| crystal | space group | functional | result |
|---|---|---|---|
| intermetallic TiGaAl₄ | Cmc2₁ | r²SCAN | main component Vzz of the EFG tensor at Ti 1.05 ×10²¹ V/m²; η of the EFG at Ti 0.99; modulus of the titanium nuclear quadrupole coupling e²Qq/h 6.25 MHz; highest nuclear quadrupole resonance frequency of titanium 1.20 MHz; main component Vzz of the EFG tensor at Ga 3.33 ×10²¹ V/m²; η of the EFG at Ga 0.82 |
| Ba12MgIn7 | R-3 | r²SCAN | average Bader volume of Ba 45.6 Å³; average Bader volume of Mg 12.2 Å³; average Bader volume of In 57.5 Å³ |
| intermetallic Y₈Pd₂₄Al | Pm3̄m | r²SCAN | interband part of Im ε(ω) at a photon energy of 0.5 eV 12; interband part of Im ε(ω) at a photon energy of 0.75 eV 20; interband part of Im ε(ω) at a photon energy of 1 eV 7.2; interband part of Im ε(ω) at a photon energy of 1.25 eV 10; interband part of Im ε(ω) at a photon energy of 1.5 eV 22; interband part of Im ε(ω) at a photon energy of 2 eV 28 |
| rubidium thallium iodide RbTlI₂ | P4/mmm | r2SCAN shifted to the HSE06 gap with spin–orbit coupling | index of refraction at 589 nm for light polarized perpendicular to the c-axis 2.44; c-axis refractive index at 589 nm 2.40 |